DFT results

Formula, System, Functional, Remark, Result
(001)-oriented monoclinic HfO₂ between (001)-oriented Ti₃AlC electrodes, O atom (bonded to 3 Hf at 2.01 to 2.22 Å; 2.5 Å from the defect's centre; 4.9 Å into the monoclinic HfO2(001) from the electrode's outer plane) at F on O's site (2.7 Å into the monoclinic HfO2(001) from the electrode's outer plane) in a stack, r²SCAN, one small model of the interface; atoms move off their sites; the stack's own moments are left out, q_Bader(O) in the ground state -1.33 e; electron gain Δn at the core-hole site (bands within ~1 eV of EF) 0.00
a-GeSe₂, "one triplet O2 molecule, at one cell's bottleneck, in a ring of 10 Ge and 10 Se atoms, centred 2.5 Å from the nearest atom of the undisturbed glass, closest contact O to Se 2.89 Å, at the transition state", r2SCAN+rVV10, "a learned potential made the glass; the search can miss sites where the gas takes an electron or reacts; the top is approximate, as no saddle converged", highest harmonic frequency of the guest (host atoms fixed) 1570 cm-1; 2nd highest harmonic frequency of the guest (host atoms fixed) 170 cm-1; 3rd highest harmonic normal-mode frequency of the gas species with the glass network fixed 140 cm-1; 4th highest harmonic frequency from the guest-only partial Hessian 90 cm-1; 5th highest harmonic frequency from the guest-only partial Hessian 80 cm-1
a bilayer of GaSe-type Ga2SeTe (Se-Ga-Ga-Te from the bottom) on GaSe-type Ga2SeTe (Te-Ga-Ga-Se from the bottom) in AbbA BccB stacking, "sites lettered from the bottom, anions in capitals", HSE06 on r2SCAN+rVV10 geometries, not checked against measurements, difference in mean electrostatic potential at the atomic sites (upper layer minus lower) -7.0 mV
splitting of surface-bound MoO₂Br₂ into adsorbed MoO₂Br and one bromine adatom on the silicon-terminated (110) face of Mo₃Si precovered with 17.7 molybdenum atoms per square nanometer, 1.35 nm² surface supercell, optB88-vdW//rev-vdW-DF2, the same calculation in rev-vdW-DF2 missed its lab check on clean surfaces' barriers; the clean surface's value is doubtful, "ETS(covered) − ETS(clean), both relative to the gas phase -4.58 eV"
AlAs, "complex of an As-site vacancy and a Te substitutional on As, lowest-energy configuration for each charge state", HSE, not checked against measurements, "Ω_rel at q = 0 -13.4 Å3; lowest (most negative or least positive) strain derivative of the formation energy among defect orientations, (001) biaxial tension, q = 0 -16 meV/%; maximum dE_f/dε over defect orientations for biaxial tensile strain in the (001) plane, charge state 0 230 meV/%; lowest slope of formation energy vs. tensile strain among defect orientations, uniaxial stress along [110], charge 0 -24 meV/%; strain derivative of the defect formation energy for uniaxial stress along [110] (tensile strain positive), charge state 0, maximum over defect orientations 127 meV/%"
Si-O bond-breaking step in PSG wet etching by aqueous H₃PO₄ (cluster model Si(OH)₃-OPO(OH)₂), "3 additional explicit water molecules, 1 M etchant, associative mechanism", PBE0-D3(BJ)/SMD//B3LYP-D4, this method missed its lab check, ΔGPC relative to isolated reactants (T = 25 °C) -27.3 kJ/mol
cassiterite (SnO₂), "O self-interstitial, net spin moment: 1 μB for charge +1, 0 μB for charge 0", DD-r2SCAN, such values missed their lab check, "energy released on relaxing charge state +1 from the equilibrium geometry of charge state 0 to its own 1.48 eV; Huang–Rhys factor in charge state +1, starting from the geometry of charge state 0 56; effective phonon energy ħΩ in charge state +1, along the +1/0 configuration coordinate 23 meV; energy released on relaxing charge state 0 from the equilibrium geometry of charge state +1 to its own 1.79 eV; Huang–Rhys factor in charge state 0, starting from the geometry of charge state +1 55; effective phonon energy ħΩ in charge state 0, along the +1/0 configuration coordinate 30 meV"
one lead atom on an unsupported 1H-MoS₂ monolayer with two neighbouring columns of sulfur removed, -, rev-vdW-DF2 on r2SCAN+rVV10 geometries, the same calculation in r2SCAN+rVV10 missed its lab check, "Eb at the lowest-energy site, relative to the free atom (positive = bound) 3.47 eV; energy of the transition state for crossing the sheet, with the free atom as zero 0.01 eV; most favorable site energy, adatom on the perfect sheet as reference -2.31 eV; transition-state energy for passing through the sheet, relative to an adatom on the pristine sheet 1.17 eV"